Simulation summary

[r²SCAN] ZnZr₃ (space group No. 194): volume = 20.6 Å³/atom
[PET-OMat-S (machine-learned potential)] Pd5AgSi (space group P4/mmm): elastic constant C44 = 44.99 GPa, Poisson's ratio (Hill average) = 0.359, longitudinal speed of sound in a polycrystal = 4.464 km/s, transverse speed of sound in a polycrystal = 2.095 km/s, elastic Debye temperature = 279.8 K
[optB88-vdW] CdZn₂S₃ (space group No. 186) (remark: doubtful: it includes the strain energy of another functional's geometry): energy of formation = -0.85 eV/atom
[MACE-MPA-0 (machine-learned potential)] Mg₄MoTeO₁₀ (space group No. 38): volume = 12.4 Å³/atom
[r²SCAN] Rb₂MgSnSe₄ (space group No. 82): computed band gap = 2.38 eV
[HSE06] WN₂ (tungsten dinitride) (space group No. 227), under biaxial strain of +2.4% in the (001) plane: computed band gap = 1.21 eV
[HSE06] Ni₆SnSb (space group No. 187): longitudinal speed of sound in a polycrystal = 5.341 km/s, transverse speed of sound in a polycrystal = 2.701 km/s, elastic Debye temperature = 388.9 K
[MS-B86bl] Nb2MnVPt4 (space group Cmmm): net moment = 0.45 μB/atom
[EAM (force field)] TiPd7 (space group I4/mmm), -1.2% biaxial strain in the (100) plane: volume = 15.1 Å³/atom
[r²SCAN] Ca2Sn3PbTe6 (space group C2) (remark: doubtful): hole mass (harmonic mean over directions) = 0.123 m_e
[HSE06] BaCaIrAgN (space group No. 74), under biaxial strain of -1% in the (001) plane: computed band gap = 0.00 eV
[PET-MAD-S 1.6 (machine-learned potential)] ZnHfF₆ (space group No. 225): lowest optical phonon at the zone centre (negative if imaginary) = -35.14 cm⁻¹
[PBEsol] GdGa₃O₆ (space group No. 146): bulk modulus = 174 GPa
[PBEsol] W₃VCN (space group No. 44), under biaxial strain of -3% in the (010) plane: volume = 11.1 Å³/atom
[MACE-MPA-0 (machine-learned potential)] VIrCo (space group P63/mmc), -1.5% biaxial strain in the (0001) plane (remark: without LO-TO splitting): top optical phonon = 247 cm-1
[HSE06] Cu₂ZnSiSe₂Te₂ (space group No. 5) (remark: doubtful: it includes the strain energy of another functional's geometry): energy of formation = -0.41 eV/atom
[PBEsol] BeCdPo2 (space group Pmn21): bulk modulus = 41 GPa
[r²SCAN] BeZn₃Te₃S (space group No. 8): mean distance from Te to its 4 nearest neighbours = 2.593 Å, mean distance from S to its 4 nearest neighbours = 2.318 Å
[r²SCAN] Ga₅AlN₆ (space group No. 157): computed band gap = 2.75 eV
[HISS] ZnAsP (space group No. 8), fixed HgAsP cell: computed band gap = 0.59 eV
[PBEsol] TiMoSi (space group No. 129): volume = 15.1 Å³/atom
[LDA] TiCr2SiC4 (space group P3m1) (remark: doubtful: it includes the strain energy of another functional's geometry): energy of formation = 0.20 eV/atom
[PBEsol] Sc₂In₂Ga₃N₇ (space group No. 160): computed smallest direct gap = 0.980 eV
[HSE06] Sc₂YAlN₄ (space group No. 156): energy of formation = -1.60 eV/atom